Calculated properties

DFT (r2SCAN) predicts that SrNiSiN(100) (P4/nmm, tetragonal) (5.6 Å thick film) has a mean NN distance of 2.025 Å, a film thickness (nucleus to nucleus) of 4.008 Å and a shortest interatomic distance of 1.660 Å.
LDA (VWN) gives Ta₃V₃SiGe₂ (P-62m, hexagonal) a calculated bandgap energy of 0.00 eV.
HSEsol gives NbMoPt₂Al₄ (Pmm2, orthorhombic) a DOS within ~0.4 eV of EF of 0.466 states/eV per atom.
DFT-PBEsol predicts that Mg₂ZnN₂ (C2/m, monoclinic) (remark: without LO-TO splitting) has a highest optical phonon frequency at Γ of 667 cm-1.
SevenNet-0 (machine-learned potential) gives a neutral native Sr interstitial in SrCaSn (P31m, trigonal) (relative to the pure elements, supercell of 27 atoms) a ΔEf of 1.79 eV.
DFT (LDA) gives cubic ZrAl₃(111) (4.7 Å thick film) (remark: doubtful: it includes the strain energy of another functional's geometry) a surface energy γ of 1.56 J/m².
rMS-RPBEl gives a neutral O interstitial in CaY2In9 (P4/mmm) (24-atom cell, from the pure elements) (remark: doubtful: it includes the strain energy of another functional's geometry) a ΔEf of -2.04 eV.
DFT-PBEsol gives As substituting for Be in B3 BeTe (1 out of 27) (remark: doubtful) a net spin magnetic moment per cell of 0.239 Bohr magnetons and a max. atomic spin moment ms of 0.039 Bohr magnetons.
DFT-PBEsol predicts that Al substituting for Ga in BaMg₂Ag₂Ga₂ (R-3m, rhombohedral) (1 out of 8) has a DOS within ~0.4 eV of EF of 0.536 states/eV per atom.
DFT (r2SCAN) predicts that Bi substituting for S in ordered Rb₁.₅K₀.₅S (P-4m2, tetragonal) (1 out of 8) has a net spin magnetic moment per cell of 1 Bohr magnetons.
DFT (r2SCAN) gives Al₂W₅ (R-3m, rhombohedral) a cell length a of 4.461 Å, a unit-cell edge length c of 18.98 Å, a ρ of 14.82 g/cc, a mean NN distance of 2.644 Å and an average distance from W to its 8 nearest neighbors of 2.718 Å.
r²SCAN+D3(BJ) predicts that Mo₂ReSSe₅ (Cm, monoclinic) has a DOS within ~0.2 eV of EF of 0.510 states/eV per atom.
DD-r²SCANH gives a neutral Cs vacancy (site 2 of 2) in Cs2Na3LiAs2 (Pm) (32-atom cell) a calculated largest spacing between adjacent energy levels near the Fermi level of 0.807 eV and a max. atomic spin moment ms of 0.109 Bohr magnetons.
DFT (r2SCAN) predicts that a neutral Cs monovacancy (6-fold site) in Cs₂AgCuO₄ (Amm2, orthorhombic) (relative to the pure elements, supercell of 32 atoms) has a ΔEf of 4.25 eV.
TM gives a neutral W monovacancy (next to 6 Se) in TaW₃Se₆Te₂ (P-6m2, hexagonal) (relative to the pure elements, supercell of 36 atoms) (remark: doubtful: it includes the strain energy of another functional's geometry) a ΔEf of 4.83 eV.
DFT (r2SCAN) gives ordered Cs₀.₅Rb₀.₅CdP(11-20) (P-3m1, trigonal) (6.6 Å thick film) a VBM depth below vacuum of 3.74 eV.